First-principles data

Formula	Symmetry	Theory	Result
monoclinic FeNbO4	P2/c	r²SCAN+U	C44 76.2 GPa; C55 108 GPa; C66 65.8 GPa; C15 -7.8 GPa; C25 -15.0 GPa; C35 -24.7 GPa
NiIr3O6	P2/m	r²SCAN+U	magnetic moment on the nickel atom 1.67 μ_B